the calcium rhodium iridium oxide Ca2RhIrO6 [C2/m, monoclinic] was studied in r2SCAN, where its bulk elastic modulus equals 175 GPa.
intermetallic Mg2Zn2Ga [Immm, orthorhombic] was studied in r2SCAN, where its bulk elastic modulus equals 63 GPa.
intermetallic NbNiRhIr [Pmmm, orthorhombic] was studied in r2SCAN, where its bulk elastic modulus equals 272 GPa.
intermetallic SrMg3Au [P2_1/m, monoclinic] was studied in r2SCAN, where its bulk elastic modulus equals 37 GPa.